* Y2Pd3AuSi4 [P-4m2]: r²SCAN single-crystal elastic constant C11 209 GPa, single-crystal elastic constant C12 73.9 GPa, single-crystal elastic constant C13 117 GPa, single-crystal elastic constant C33 225 GPa, single-crystal elastic constant C44 69.1 GPa, single-crystal elastic constant C66 46.2 GPa
* SrCa3Hf4O12 [Pm]: r²SCAN single-crystal elastic constant C46 -1.1 GPa
* FeRhGe [P4/nmm]: r²SCAN single-crystal elastic constant C11 235 GPa, single-crystal elastic constant C12 198 GPa, single-crystal elastic constant C13 124 GPa, single-crystal elastic constant C33 331 GPa, single-crystal elastic constant C44 66.2 GPa, single-crystal elastic constant C66 134 GPa
* Na3PaO4 [Fmmm]: r²SCAN single-crystal elastic constant C44 49.7 GPa, single-crystal elastic constant C55 50.4 GPa, single-crystal elastic constant C66 48.7 GPa
* BaZrSb2 [R-3m]: r²SCAN+rVV10 single-crystal elastic constant C11 87.7 GPa, single-crystal elastic constant C12 27.0 GPa, single-crystal elastic constant C13 43.0 GPa, single-crystal elastic constant C33 94.4 GPa, single-crystal elastic constant C44 46.5 GPa, single-crystal elastic constant C14 21.9 GPa
* Ti5MnCo6 [Cmmm]: r²SCAN single-crystal elastic constant C11 293 GPa, single-crystal elastic constant C12 89.8 GPa, single-crystal elastic constant C13 107 GPa, single-crystal elastic constant C22 295 GPa, single-crystal elastic constant C23 103 GPa, single-crystal elastic constant C33 278 GPa
* LaY2Co4Ga2 [C2/m]: r²SCAN single-crystal elastic constant C11 116 GPa, single-crystal elastic constant C12 44.0 GPa, single-crystal elastic constant C13 65.2 GPa, single-crystal elastic constant C22 159 GPa, single-crystal elastic constant C23 77.3 GPa, single-crystal elastic constant C33 142 GPa
* V2WMo [F-43m]: r²SCAN single-crystal elastic constant C11 385 GPa, single-crystal elastic constant C12 174 GPa, single-crystal elastic constant C44 45.2 GPa
* K3Yb(SO4)3 [Cc]: r²SCAN single-crystal elastic constant C46 -1.5 GPa
* PdNb2O6 [C2/c]: r²SCAN single-crystal elastic constant C44 62.4 GPa, single-crystal elastic constant C55 72.8 GPa, single-crystal elastic constant C66 13.7 GPa, single-crystal elastic constant C15 10.9 GPa, single-crystal elastic constant C25 -4.5 GPa, single-crystal elastic constant C35 17.6 GPa
* PdAu2Bi [Pmmn]: r²SCAN single-crystal elastic constant C44 15.2 GPa, single-crystal elastic constant C55 31.2 GPa, single-crystal elastic constant C66 25.1 GPa
* In3SbTe6 [P21/m]: r²SCAN+rVV10 single-crystal elastic constant C46 5.9 GPa
* AgMg(CO3)2 [P-1]: r²SCAN single-crystal elastic constant C44 35.5 GPa, single-crystal elastic constant C55 38.4 GPa, single-crystal elastic constant C66 63.1 GPa, single-crystal elastic constant C14 -23.8 GPa, single-crystal elastic constant C15 5.0 GPa, single-crystal elastic constant C16 8.8 GPa
* AgScS2 [P3m1]: r²SCAN single-crystal elastic constant C11 114 GPa, single-crystal elastic constant C12 47.1 GPa, single-crystal elastic constant C13 55.3 GPa, single-crystal elastic constant C33 123 GPa, single-crystal elastic constant C44 10.2 GPa, single-crystal elastic constant C14 0.1 GPa
* Sc4Co3Pd [P4/mmm]: r²SCAN single-crystal elastic constant C11 184 GPa, single-crystal elastic constant C12 64.5 GPa, single-crystal elastic constant C13 61.4 GPa, single-crystal elastic constant C33 191 GPa, single-crystal elastic constant C44 59.2 GPa, single-crystal elastic constant C66 65.3 GPa
* KCu2H3P2O8F2 [C2/m]: r²SCAN single-crystal elastic constant C46 0.3 GPa
* Sc2NiGe2 [C2/m]: r²SCAN single-crystal elastic constant C44 66.8 GPa, single-crystal elastic constant C55 70.7 GPa, single-crystal elastic constant C66 66.2 GPa, single-crystal elastic constant C15 6.6 GPa, single-crystal elastic constant C25 6.9 GPa, single-crystal elastic constant C35 1.7 GPa
* C16H18Cs2N4O12V2 [P-1]: r²SCAN+rVV10 single-crystal elastic constant C24 -2.2 GPa, single-crystal elastic constant C25 -1.3 GPa, single-crystal elastic constant C26 4.2 GPa, single-crystal elastic constant C34 -1.6 GPa, single-crystal elastic constant C35 -2.6 GPa, single-crystal elastic constant C36 -0.2 GPa
* La8Ir3Pt2 [P-1]: r²SCAN single-crystal elastic constant C45 0.5 GPa, single-crystal elastic constant C46 -2.4 GPa, single-crystal elastic constant C56 -1.2 GPa
* PtSO4 [Ibam]: r²SCAN+rVV10 single-crystal elastic constant C44 10.6 GPa, single-crystal elastic constant C55 103 GPa, single-crystal elastic constant C66 9.9 GPa
* SnTaS4 [C2/m]: r²SCAN+rVV10 single-crystal elastic constant C11 43.5 GPa, single-crystal elastic constant C12 11.6 GPa, single-crystal elastic constant C13 32.8 GPa, single-crystal elastic constant C22 117 GPa, single-crystal elastic constant C23 24.7 GPa, single-crystal elastic constant C33 97.1 GPa
* C12H8Cu2N4S3 [P2/c]: r²SCAN+rVV10 single-crystal elastic constant C11 27.7 GPa, single-crystal elastic constant C12 6.7 GPa, single-crystal elastic constant C13 14.2 GPa, single-crystal elastic constant C22 38.0 GPa, single-crystal elastic constant C23 10.8 GPa, single-crystal elastic constant C33 18.1 GPa
* Hf5Pd9P7 [Amm2]: r²SCAN single-crystal elastic constant C44 48.1 GPa, single-crystal elastic constant C55 71.8 GPa, single-crystal elastic constant C66 73.7 GPa
* gamma-Y2Si2O7 [P21/c]: r²SCAN single-crystal elastic constant C44 64.4 GPa, single-crystal elastic constant C55 92.5 GPa, single-crystal elastic constant C66 85.0 GPa, single-crystal elastic constant C15 -7.2 GPa, single-crystal elastic constant C25 -16.8 GPa, single-crystal elastic constant C35 35.4 GPa
* CsZn4As3 [P4/mmm]: r²SCAN single-crystal elastic constant C11 98.2 GPa, single-crystal elastic constant C12 13.4 GPa, single-crystal elastic constant C13 19.6 GPa, single-crystal elastic constant C33 54.0 GPa, single-crystal elastic constant C44 20.2 GPa, single-crystal elastic constant C66 18.4 GPa
* SrNi2Fe(PO4)3 [Imma]: r²SCAN+U single-crystal elastic constant C11 232 GPa, single-crystal elastic constant C12 77.1 GPa, single-crystal elastic constant C13 72.0 GPa, single-crystal elastic constant C22 223 GPa, single-crystal elastic constant C23 61.4 GPa, single-crystal elastic constant C33 214 GPa
* TaAsO4 [P-1]: r²SCAN single-crystal elastic constant C11 129 GPa, single-crystal elastic constant C12 34.1 GPa, single-crystal elastic constant C13 35.1 GPa, single-crystal elastic constant C22 154 GPa, single-crystal elastic constant C23 9.6 GPa, single-crystal elastic constant C33 96.1 GPa
* C12H9Cl2N5OZn2 [C2/c]: r²SCAN+rVV10 single-crystal elastic constant C11 21.9 GPa, single-crystal elastic constant C12 12.3 GPa, single-crystal elastic constant C13 19.7 GPa, single-crystal elastic constant C22 48.7 GPa, single-crystal elastic constant C23 11.2 GPa, single-crystal elastic constant C33 98.1 GPa
* Cr2MnC2 [Cmcm]: r²SCAN single-crystal elastic constant C11 513 GPa, single-crystal elastic constant C12 107 GPa, single-crystal elastic constant C13 114 GPa, single-crystal elastic constant C22 422 GPa, single-crystal elastic constant C23 143 GPa, single-crystal elastic constant C33 343 GPa
* V2Te2O7F2 [P-1]: r²SCAN+U+rVV10 single-crystal elastic constant C45 -6.9 GPa, single-crystal elastic constant C46 2.8 GPa, single-crystal elastic constant C56 -7.3 GPa
* Ti4C3 [C2/m]: r²SCAN single-crystal elastic constant C44 141 GPa, single-crystal elastic constant C55 135 GPa, single-crystal elastic constant C66 124 GPa, single-crystal elastic constant C15 -4.1 GPa, single-crystal elastic constant C25 1.6 GPa, single-crystal elastic constant C35 -11.7 GPa
* rock-salt NiO: r²SCAN+U single-crystal elastic constant C11 395 GPa, single-crystal elastic constant C12 122 GPa, single-crystal elastic constant C44 92.1 GPa; vs measured: C11 344.6 GPa (bunsenite, single crystal, 298 K), C12 125 GPa (NaCl-type, 296 K), C44 105 GPa